Crystal	Symmetry	Case	Theory	Result
(110) Mg₄Te₃S surface	Pmn2₁, No. 31	Te termination above Mg and Te	r2SCAN+rVV10	outward displacement of the outermost Te atoms relative to the slab centre 0.15 Å
CaLaFe2O6	Pmn21	(001) surface, ending in 2 O over O, from the bulk band edges	r²SCAN	IP 5.21 eV
CaMg₃(CO₃)₄	R32, No. 155	lithium replacing magnesium, growth conditions giving the lowest defect formation energy	r2SCAN with HSE06 band edges	ΔH_f (E_F = E_VBM + E_g/2) -0.54 eV
AgMoO₂(PO₄)	P2₁/c, No. 14	fluorine replacing oxygen, at (0.04, 0.16, 0.76) on a 4e lattice site	r2SCAN with HSE06 band edges	ZPL energy for hole capture by the 0 charge state 2.04 eV; d_FC (hole capture, initial charge state 0) 0.87 eV; ⟨ħω⟩ (h⁺ capture, initial q = 0) 88 meV; classical hole capture barrier (q = 0) 0.39 eV; PL peak position for radiative hole capture by the 0 charge state 1.17 eV; PL FWHM (300 K, hole capture, initial charge 0) 0.67 eV
(130) Pt₃Ge₂ surface	Cmcm, No. 63	Pt termination above Ge	r²SCAN	outward displacement of the outermost Pt atoms relative to the slab centre -0.53 Å
(100) Ba₄In₆O₁₃ surface	Iba2, No. 45	half a layer of O termination above O, from the bulk band edges	r²SCAN	IP 5.41 eV
Zr2Ni2In	P4/mbm	(100) surface, ending in Zr over Ni	r²SCAN	outward displacement of the outermost Zr atoms relative to the slab centre -0.20 Å
Ba3In2O5F2	I4/mmm	(105) surface, ending in half a plane of BaIn2O2 over Ba	r²SCAN	outward displacement of the outermost In atoms relative to the slab centre -0.12 Å; outward displacement of the outermost Ba atoms relative to the slab centre -0.46 Å; outward displacement of the outermost O atoms relative to the slab centre 0.22 Å